We ran GGA-PBE on Sc3Al2InN6 (space group C2/m) and found that its hole effective mass m_h* harmonically averaged over directions is 0.301 m_e. When HO₂Sc (space group Cmc2₁, No. 36) (at 6 GPa) is calculated with r2SCAN+rVV10 (remark: doubtful), the hole effective mass m_h* harmonically averaged over directions is 1.015 m_e. When delafossite CuO₂Sc (space group R3̄m, No. 166) (at 1.5 GPa) is calculated with mBJ (remark: doubtful), the hole effective mass m_h* harmonically averaged over directions is 1.130 m_e. We ran GGA-PBEsol on SSe₃TeZn₅ (space group Imm2, No. 44) (+3% biaxial strain in the (001) plane) and found that its hole effective mass m_h* harmonically averaged over directions is 0.229 m_e, its strain energy is 9.227 meV/atom and its mean in-plane stress σ_∥ (positive = tensile) is 2.168 GPa. When As₃In₄P (space group Cmm2, No. 35) is calculated with r2SCAN+D3(BJ)-ATM, the hole effective mass m_h* harmonically averaged over directions is 0.069 m_e. When LaPbAlTiO6 (space group P42/mmc) (-3% biaxial strain in the (001) plane, other dimensions held) is calculated with mBJ (remark: doubtful), the hole effective mass m_h* harmonically averaged over directions is 0.813 m_e. We ran vdW-DF-cx on Ca₂O₆SnTi (space group P4/mmm, No. 123) and found that its hole effective mass m_h* harmonically averaged over directions is 1.196 m_e. When Hf₂O₁₀Zr₃ (space group R3̄m, No. 166) (+3% biaxial strain in the (11-20) plane, other dimensions held) is calculated with GGA-PBE, the hole effective mass m_h* harmonically averaged over directions is 0.726 m_e and the mean in-plane stress σ_∥ (positive = tensile) is 14.29 GPa.